When CH₃CO* dissociation to CH₃C* + O* at the (100) surface of iridium is calculated with harmonic transition-state theory on rev-vdW-DF2 (remark: this method missed its lab check on barriers), the base-10 logarithm of the forward reaction rate constant in s⁻¹ at 200 °C is 7.4, the base-10 logarithm of the forward reaction rate constant in s⁻¹ at 300 °C is 8.4, the base-10 logarithm of the forward reaction rate constant in s⁻¹ at 400 °C is 9.1 and the common logarithm of the rate constant of the back reaction in s⁻¹ per site, at 300 °C and unit coverages is 6.2.
When the reaction Rh(MeCp)(chd)* + O* → Rh(cyclo[CH2CHCHCHCHCH])(MeCp)* + OH* on Rh(100) (chd: 1,3-cyclohexadiene) is calculated with harmonic transition-state theory on r²SCAN+rVV10//rev-vdW-DF2 (remark: the same calculation in rev-vdW-DF2 missed its lab check on barriers; an adsorbed state has a lower form, perhaps behind a barrier; a lower minimum lies just before the saddle), the log10 of the forward rate constant in s⁻¹ at 200 °C, per site at unit coverages is 13.0, the log10 of the forward rate constant in s⁻¹ at 300 °C, per site at unit coverages is 13.1 and the log10 of the forward rate constant in s⁻¹ at 400 °C, per site at unit coverages is 13.1.
We ran harmonic transition-state theory on optB88-vdW//rev-vdW-DF2 on the dissociation of adsorbed CH₃CH₂I into CH₃CHI* and H* on Ru(0001) bearing 2.9 trimethylenemethane per nm² (1.02 nm² cell, tmm: trimethylenemethane) (remark: the same calculation in rev-vdW-DF2 missed its lab check on clean surfaces' barriers; further bonds break past the saddle) and found that its base-10 logarithm of the forward reaction rate constant in s⁻¹ at 200 °C is -5.1, its base-10 logarithm of the forward reaction rate constant in s⁻¹ at 300 °C is -2.2, its base-10 logarithm of the forward reaction rate constant in s⁻¹ at 400 °C is -0.2, its common logarithm of the rate constant of the back reaction in s⁻¹ per site, at 300 °C and unit coverages is 4.2 and its log10 of the reactive sticking coefficient at 300 °C, neglecting site blocking by the layer is -14.7.